When a Si-for-N substitution in wurtzite AlN in #186 (charge +1, spin 1, about Cs symmetry, nucleus: N with 4 Al at 1.87 to 1.91 Å, 3.14 Å from the atom with the most spin, mean of 2 alike) is calculated with HSE06, the a_iso(¹⁴N) is 6.25 MHz, the ¹⁴N anisotropic hyperfine constant b (A∥ = a + 2b) is 2.04 MHz, the ¹⁴N nuclear quadrupole coupling constant is 0.26 MHz, the EFG asymmetry (Vxx − Vyy)/Vzz is 0.82, the integrated spin magnetization in the atom's Voronoi volume is 0.075 electrons and the s-orbital spin population in the atom's PAW sphere is 0.005 electrons.